Calculated properties

MS1 predicts that CaPtGa6 (space group P4/mmm, no. 123) has a mean density of states in a window of roughly ±0.2 eV centred on EF of 0.289 states/eV per atom.
DFT-PBEsol gives AgYSSe (space group R3m, no. 160) (remark: without LO-TO splitting) a highest Γ-point phonon frequency of 238 cm⁻¹.
DFT-r2SCAN gives BeO (space group P42/mnm) (+0.5% uniaxial strain along [001]) an E(ε) − E(0) of 0.199 meV per atom and an applied uniaxial stress (σ > 0 for tension) of 2.120 GPa.
PET-MAD-S 1.6+D3(BJ) (machine-learned potential) predicts that Ga3B2Sb5 (space group Imm2) has a mean atomic volume of 23.7 A^3/atom.
DFT-r2SCAN gives LaScPS (space group R3m) a basal-plane ρλ of 17.59 10⁻¹⁶ Ω m² and a (ρλ)_c of 16.10 10⁻¹⁶ Ω m².
r2SCAN+rVV10 gives CuMn2InS4 (space group I-42m, no. 121) a maximum local spin moment of 4.221 Bohr magnetons.
rVV10 predicts that ZrVS4 (space group P2/m, no. 10) has a net magnetization of 0.17 μB/atom.
DFT-r2SCAN gives zinc-blende MnN (space group F-43m) an a of 4.231 angstrom, a mass density of 6.045 g/cm³ and a ⟨dNN⟩ of 1.832 angstrom.
DFT-r2SCAN predicts that ordered Mg0.5Hg0.5Te (space group P3m1, no. 156) (at 4 GPa) has an a of 4.487 angstrom, a cell parameter along the c axis of 7.303 angstrom, a mass density of 6.261 g/cm³, a ⟨dNN⟩ of 2.733 angstrom, a min. Hg–1NN distance of 2.773 angstrom and a longest Hg–neighbour distance in the first coordination sphere of 2.775 angstrom.
HSE06+D3(BJ) predicts that VNO2F6 (space group Cmmm, no. 65) (at 1 GPa) has a calculated band gap Eg of 5.20 eV.
LDA+SOC gives MgCdSnS3 (space group P3m1, no. 156) a directionally averaged hole effective mass (harmonic mean) of 0.525 m_e.
DFT-r2SCAN gives RbCsHg2As2 (space group P-3m1, no. 164) an E_f of -0.46 eV/atom.